GeSi5 (P63mc) was studied in LDA, where its theoretical largest eigenvalue gap in the neighborhood of the Fermi level equals 0.511 eV and its theoretical ε(lowest unoccupied) − ε(highest occupied) equals 0.511 eV.
Within PBEsol, InGaNAs (R3m) is found to have a minimum optical phonon frequency ω$_{min}$ at the Γ point (imaginary modes negative) of 31.76 cm⁻¹.